Simulation summary

Crystal  Space group  Functional  Formation enthalpy [eV/atom]
triclinic Au2Cu3AgIn8  P1, No. 1  MACE-MPA-0 (machine-learned potential)  -0.08